Computed values

1. layered hexagonal (held flat) AlN with Ca on 4.17% of the cation sites and Zr on 4.17% of the cation sites, stress-free, one quasi-random Al44Ca2Zr2N48 cell: r²SCAN+rVV10 effective coordination number of N 4.5, average first-shell bond length of N 1.962 angstrom
2. wurtzite-structure AlN containing 16.7 at.% zinc and 16.7 at.% hafnium relative to total cations, (0001) layer biaxially strained by 0%, one Al32Zn8Hf8N48 quasirandom cell, no configurational averaging: r²SCAN+rVV10 effective coordination number of N 3.8, average first-shell bond length of N 1.935 angstrom
3. calcium and tantalum co-doped GaN, rocksalt phase, at 33.3% and 16.7% of the cation sites, respectively, zero stress, one Ga24Ca16Ta8N48 special quasirandom structure (SQS): r²SCAN+rVV10 effective coordination number of N 3.9, average first-shell bond length of N 2.097 angstrom
4. Li/V co-doped zinc-blende AlN (4.17% Li and 4.17% V, as fractions of cation sites), zero stress, one Al44Li2V2N48 special quasirandom structure (SQS): r²SCAN+rVV10 effective coordination number of N 3.9, average first-shell bond length of N 1.887 angstrom
5. Lu-doped wurtzite Al0.83Sc0.17N with Lu on 16.7% of cation sites, zero stress, one Al32Sc8Lu8N48 special quasirandom structure (SQS): r²SCAN+rVV10 effective coordination number of N 3.7, average first-shell bond length of N 1.953 angstrom
6. (Ca, Si) co-doped layered hexagonal GaN with 12.5% Ca and 12.5% Si on the cation sites, layers held flat, zero stress, one Ga36Ca6Si6N48 special quasirandom structure (SQS): r²SCAN+rVV10 effective coordination number of N 3.5, average first-shell bond length of N 1.945 angstrom
7. wurtzite-structure GaN containing 12.5 at.% magnesium and 12.5 at.% silicon relative to total cations, zero stress, one Ga36Mg6Si6N48 special quasirandom structure (SQS): r²SCAN+rVV10 effective coordination number of N 3.7, average first-shell bond length of N 1.914 angstrom
8. magnesium and silicon co-doped AlN, rocksalt phase, at 16.7% and 16.7% of the cation sites, respectively, zero stress, one Al32Mg8Si8N48 special quasirandom structure (SQS): r²SCAN+rVV10 effective coordination number of N 5.8, average first-shell bond length of N 2.012 angstrom
9. (Mg, Si) co-doped layered hexagonal GaN with 16.7% Mg and 16.7% Si on the cation sites, layers held flat, zero stress, one Ga32Mg8Si8N48 special quasirandom structure (SQS): r²SCAN+rVV10 effective coordination number of N 3.6, average first-shell bond length of N 1.925 angstrom
10. In-doped wurtzite Al0.67Sc0.33N with In on 8.33% of cation sites, zero stress, one Al28Sc16In4N48 special quasirandom structure (SQS): r²SCAN+rVV10 effective coordination number of N 3.8, average first-shell bond length of N 1.964 angstrom
11. Al0.67Sc0.33N in the flat-layer P6_3/mmc-type hexagonal structure (planarity imposed), cation sites 18.8% occupied by Si and 6.25% vacant for charge neutrality, zero stress, one Al20Sc16Si9N48 special quasirandom structure (SQS): r²SCAN+rVV10 effective coordination number of N 3.8, average first-shell bond length of N 1.946 angstrom
12. Y-doped wurtzite Al0.67Sc0.33N with Y on 8.33% of cation sites, zero stress, one Al28Sc16Y4N48 special quasirandom structure (SQS): r²SCAN+rVV10 effective coordination number of N 3.7, average first-shell bond length of N 1.970 angstrom
13. t-phase ZrO2 (P42/nmc) doped with 3.12% Ta (cation-site basis) and 1.56% N (anion-site basis), zero stress, one Zr31TaO63N special quasirandom structure (SQS): r²SCAN+rVV10 effective coordination number of N 2.8, average first-shell bond length of N 2.053 angstrom
14. (Ca, Ta) co-doped layered hexagonal AlN with 33.3% Ca and 16.7% Ta on the cation sites, layers held flat, zero stress, one Al24Ca16Ta8N48 special quasirandom structure (SQS): r²SCAN+rVV10 effective coordination number of N 3.7, average first-shell bond length of N 2.030 angstrom
15. t-phase HfO2 (P42/nmc) doped with 6.25% V (cation-site basis) and 3.12% N (anion-site basis), zero stress, one Hf30V2O62N2 special quasirandom structure (SQS): r²SCAN+rVV10 effective coordination number of N 1.1, average first-shell bond length of N 1.711 angstrom
16. rock salt Ga0.75Sc0.25N with Al on 8.33% of the cation sites, stress-free, one quasi-random Ga32Sc12Al4N48 cell: r²SCAN+rVV10 effective coordination number of N 5.9, average first-shell bond length of N 2.132 angstrom